Task: estimate the Stillinger-Weber (force field) result for HgCdSeTe [R3m] (uniaxial strain ε = -0.5% along [0001]).
Answer: cell volume per atom 30.8 Å^3/atom

Q: What does DFT (PBEsol) give for GeSi3O8 [Pmmm] (at 5 GPa)?
A: The cell volume per atom is 8.1 Å^3/atom.

Q: What does DFT (PBEsol) give for ordered Cd0.5Zn0.5O [P3m1] (biaxial ε_∥ = +0.75%, (0001) plane)?
A: The cell volume per atom is 14.0 Å^3/atom.

Task: estimate the GFN1-xTB (tight binding) result for ordered Sn0.25Si0.25Ge0.5 [P3m1] (ordering with P3m1 symmetry, 75% of pairs unlike).
Answer: cell volume per atom 25.6 Å^3/atom

Task: estimate the PET-OMat-S (machine-learned potential) result for PtCoRuSi6 [Imm2] (remark: doubtful: it relaxed to a cell whose proportions differ from the given one's by over 8%).
Answer: cell volume per atom 14.5 Å^3/atom

Q: What does SevenNet-0 (machine-learned potential) give for Al8Te3Se2S3 [P4mm] (remark: doubtful: it relaxed to a cell whose proportions differ from the given one's by over 8%)?
A: The cell volume per atom is 26.2 Å^3/atom.

Task: estimate the DFT-LDA result for Pb3Sn3C4Ge2 [P3m1].
Answer: cell volume per atom 21.1 Å^3/atom

Task: estimate the DFT (PBE) result for Ni6VHf [P-6m2].
Answer: cell volume per atom 12.0 Å^3/atom